Simulation summary

According to r²SCAN+rVV10, adsorbed SiCl2 on clean anatase-TiO2(101) (adsorbed without dissociation, 0.86/nm²) (remark: the gap nearly closes, so it's sensitive to the cell and method) has a net Bader charge on the adsorbate of 1.65 e and a vacuum level shift on adsorption of -0.43 eV. According to rev-vdW-DF2, CH on I-precovered Ru(0001) (5.9 I/nm²) (in-plane cell area 1.02 nm²) has a net Bader charge on the adsorbate of -0.48 e, a work function change on adsorption of 0.08 eV and a highest harmonic wavenumber of the adsorbate of 2961 cm-1. According to r²SCAN+rVV10, BF3 on clean Mo(110) (adsorbed without dissociation, 0.89/nm²) has a net Bader charge on the adsorbate of -0.84 e and a work function change on adsorption of 0.10 eV. According to r²SCAN+rVV10, AlMe2Cl adsorbed on α-cristobalite SiO2(101) with 4.9 OCH3 per nm² (adsorbed without dissociation, 0.61/nm²) (remark: distant slab atoms move, so it may depend on the cell's size; at best metastable, as a reacted form is lower in r2SCAN+rVV10) has a net Bader charge on the adsorbate of 0.03 e and a vacuum level shift on adsorption of 0.84 eV. At the r²SCAN+rVV10 level, H2S at the mono-F-terminated Si(111) surface, one F per topmost Si (adsorbed without dissociation, 0.87/nm²) (remark: an idealized termination) shows a net Bader charge on the adsorbate of 0.07 e and a vacuum level shift on adsorption of -0.31 eV. At the r²SCAN+rVV10 level, CHF3 on clean Co(0001) (adsorbed without dissociation, 1.19/nm²) shows a net Bader charge on the adsorbate of -0.05 e, a work function change on adsorption of 0.08 eV and a magnitude of the adsorbate's Hirshfeld spin moment of 0.02 μB. At the r²SCAN+rVV10 level, dicobalt hexacarbonyl tert-butylacetylene adsorbed on bare Cu(111) (adsorbed without dissociation, 0.67/nm²) (remark: partly dissociated, with a bond stretched by over 18%) shows a net Bader charge on the adsorbate of -1.19 e and a work function change on adsorption of -0.05 eV. At the rev-vdW-DF2 level, surface-bound Ti(CH3CH(CH2)CH3)Br3 on Al3Ti(110) with aluminum termination shows a net Bader charge on the adsorbate of -1.66 e, a work function change on adsorption (one adsorbate per 1.4 nm²) of 0.03 eV and a highest harmonic wavenumber of the adsorbate of 2999 cm-1.